formula, symmetry, system, method, remark, result
CaHfTiPt₂, I4̄m2, -, PBEsol+DMFT, -, theoretical band gap 0.00 eV
GdSnN, P4/nmm, at 2 GPa, PBEsol, -, theoretical band gap 0.00 eV
BaCaMg₂Au₄Sn₂, C222, -, TPSS, doubtful: it includes the strain energy of another functional's geometry, formation energy -0.57 eV per atom
ScAl₂CNO, R3̄m, +1.5% strain applied along the [112̄0] axis, r²SCAN, without LO-TO splitting, highest zone-center phonon 774 cm⁻¹
SrRuP, P4/nmm, under biaxial strain of -2.4% in the (001) plane, r²SCAN, without LO-TO splitting, highest zone-center phonon 382 cm⁻¹
TaCoSn, F4̄3m, using the VCoSn cell parameters, HSE06, without LO-TO splitting, highest zone-center phonon 308 cm⁻¹
VMoIr6, Fm-3m, -, PBEsol, -, density of states within about 0.4 eV of the Fermi level 0.759 states/eV per atom; shear modulus (Hill average) 237.8 GPa; Young's modulus (Hill average) 585.8 GPa; highest zone-centre vibration of the computed cell 221.4 cm⁻¹; energy of mixing from VIr3 and MoIr3 in the Pm-3m structure -1.869 meV/atom; Poisson's ratio (Hill average) 0.232
Zn₂Hg₄Se₃S₃, P1, -, r²SCAN, -, electron effective mass 0.05 electron masses
ZnHgS₂, Pmn2₁, under biaxial strain of -1.5% in the (001) plane, Stillinger-Weber (force field), without LO-TO splitting, highest zone-center phonon 542 cm⁻¹
Pt2Si, I4/mmm, "+2.4% biaxial strain in the (100) plane, other dimensions held", HSE06, -, "density of states within about 0.2 eV of the Fermi level 0.208 states/eV per atom; mean Fermi velocity 12.64 10⁵ m/s; energy relative to the unstrained cell 25.64 meV/atom; mean in-plane stress, positive in tension 10.24 GPa"
Cs₂Li₄Br₅Cl, I4̄2m, at 1 GPa, LDA, -, lowest optical phonon at the zone centre (negative if imaginary) 53.49 cm⁻¹
W5Au, Cmmm, on the lattice of Ta5Au, PET-MAD-S 1.6 (machine-learned potential), without LO-TO splitting, highest zone-center phonon 156 cm⁻¹
TiC (titanium monocarbide), P6̄m2, -, PBEsol, -, density of states within about 0.2 eV of the Fermi level 0.196 states/eV per atom
Ir₅LiAl₄, P4/mmm, -, PBEsol, -, phonon-limited resistivity at 300 K 3.5 μΩ cm
Hg₅S₃Te₂, Imm2, -, PBEsol, -, formation energy -0.16 eV per atom
Sr3CaO4, Pm-3m, -, RPA@r2SCAN, -, energy of mixing from SrO and CaO in the Fm-3m structure 30.35 meV/atom